Compound & Space group & System & Method & Remark & Result \\
\hline
H₂O* + I* → HI* + OH* on RhAl(110) (Al/Rh termination) & - & - & RPBE//rev-vdW-DF2 & - & barrier height from the separately adsorbed reactants 1.37 eV \\
process WF₄Cl₂(g) + e⁻ → WF₃Cl₂(g) + F⁺(g) + 2e⁻ & - & - & PBE0-D3(BJ)//ωB97X-D3(BJ) & not checked against measurements & thermochemical onset at 0 K 21.74 eV \\
amorphous In-Ga-Zn oxide (In:Ga:Zn = 3:1:1) & - & 12 non-hydroxyl O atoms (those within 4 Å of the defect) at interstitial H (charge -1; as a hydroxyl; nearest metals In at 2.4 Å, In at 2.5 Å, In at 2.9 Å, Ga at 2.9 Å and Ga at 3.3 Å) & r2SCAN meta-GGA & not checked against measurements; a learned potential made the glass; metals trap two of the electrons, and in HSE06 such forms are almost never as stable as charge +1; without the cell's charged background, about 0.2 eV higher per unit of positive charge & initial-state contribution to the mean oxygen 1s binding-energy shift from the same atoms in the absence of the defect -0.07 eV \\
nitrogen-containing [1-10] symmetric tilt boundary Σ11(332) in bcc molybdenum & - & interstitial site, solute coverage 1.07 atoms/nm² & r2SCAN meta-GGA & - & minimum N-Mo internuclear distance 2.08 Å; Bader charge on the nitrogen solute -1.52 e; extra boundary-normal displacement of the grains compared with the clean boundary (positive = expansion) 0.03 Å \\
SiCl4 adsorbed on hydroxylated MgO(111), with 13.1 bridging OH per nm² & - & adsorbed as the whole molecule, 1.09 per square nanometre & r²SCAN+rVV10 & a bond of the surface opens & adsorption-induced deformation energy of the surface 1.98 eV; adsorbate deformation energy 3.58 eV; interaction energy between the deformed adsorbate and the deformed surface -6.23 eV; nonlocal dispersion contribution to the adsorption energy -0.39 eV; adsorption ΔZPE 0.02 eV; maximum adsorbate vibrational wavenumber (harmonic approximation) 742 cm-1 \\
gaseous BH2(OMe) & - & name: methoxyborane & ωB97M-V//ωB97X-D3(BJ) & - & energy of the optimised cation relative to the vertically ionised molecule -0.85 eV \\
amorphous In-Ga-Zn oxide (In:Ga:Zn = 4:2:3) & - & O atom (bonded to 3 In and 1 Ga at 1.89 to 2.36 Å), defect-free, quenched sample 1 & HSE06 on r²SCAN geometries & such values missed their lab check; a learned potential made the glass & C_Q(¹⁷O) 1.63 MHz \\
(001) surface of θ (C2/m) Al2O3 & - & bare, lowest termination found & r²SCAN+rVV10 & not checked against measurements & surface energy 2.31 J/m² \\
In-Zn-O in the amorphous phase (In:Zn at. ratio 1:3) & - & O atom (bonded to 4 Zn; 3.74 Å from the defect) at interstitial H (charge +1; as a hydroxyl; nearest metals Zn at 2.3 Å, Zn at 2.3 Å, Zn at 2.5 Å, Zn at 2.5 Å and In at 2.6 Å) & r2SCAN meta-GGA & such values missed their lab check; a learned potential made the glass & C_Q(¹⁷O) 1.78 MHz; quadrupolar asymmetry parameter ηQ 0.86 \\
single Na atom on a suspended 1T-PtSe₂ monolayer containing a single Pt vacancy & - & - & rev-vdW-DF2 on r²SCAN+rVV10 geometries & the same calculation in r2SCAN+rVV10 missed its lab check; a much deeper state that heals the lattice may be missing & binding energy at the global-minimum site with respect to the free atom, positive if bound 2.22 eV; relative energy of the deepest site (zero: adatom on pristine sheet) -0.72 eV \\
α-O₂Te & #92 & niobium incorporated on the tellurium sublattice (Nb_Te), each chemical potential set to the energy per atom of the pure element & r²SCAN with HSE06 band edges & not checked against measurements & formation energy (EF = Eg/2) -5.02 eV; stable charge state q at midgap EF 1 e \\
single interstitial Co atom in a-HfSiO₄ & - & charge state q = +2, arithmetic mean over cells & DD-PBE0 on r²SCAN geometries & not checked against measurements; a learned potential made the glass & migration energy barrier to a distance of 10 Å, referenced to the lowest site 1.78 eV \\
gaseous MoCl4(NH2)⁻ & - & triplet, anion of: amidotetrachloromolybdenum & ωB97X-D3(BJ) & - & Hirshfeld charge q(Mo) 0.53 e; minimum Hirshfeld charge on a single Cl atom -0.40 e; most positive Hirshfeld charge on a single Cl atom -0.30 e; Hirshfeld fragment charge of the amide (NH2) ligand -0.12 e; unpaired spin population on molybdenum from Hirshfeld analysis 1.67; lowest Hirshfeld atomic spin density among the Cl atoms 0.06 \\
reaction Ni(PF3)4(g) + Al(C2H5)3(g) → NiAl(s) + 4 PF3(g) + 3 C2H4(g) + 3/2 H2(g) & - & - & optB88-vdW//rev-vdW-DF2 & this method missed its lab check, putting depositions too far uphill & ΔE_elec of reaction 3.33 eV; free energy of reaction, ΔGr, at 200 °C and a partial pressure of 1 bar for each gas -1.71 eV; free energy of reaction, ΔGr, at 300 °C and a partial pressure of 1 bar for each gas -2.62 eV; free energy of reaction, ΔGr, at 400 °C and a partial pressure of 1 bar for each gas -3.52 eV \\
(OH + H)/Si(100)-(2×1) (one pair per dimer, all OH on one side of the row) & - & C atom (in C2H6N; bonded to 3 H and N; one of 2 alike) of reacted Sn(NMe2)4 (split into C6H19N3Sn (with H from the slab, on Si) and C2H6N (on Si)), adsorbate coverage of 0.85 per nm² & HSE06 ΔSCF on r²SCAN+rVV10 geometries & its lab check passed, but had no case like this; other products may be lower & C 1s core ionization energy (relative to the vacuum level of the surface with no adsorbate, calibrated using one experimental peak) 290.02 eV \\
H₂O on the bare p(2×2)-reconstructed Ge(100) surface with buckled dimers & - & adsorbed as the whole molecule, 0.78 per square nanometre & r²SCAN+rVV10 & - & net QTAIM charge of the adsorbate 0.05 e; vacuum level shift upon adsorption -0.46 eV \\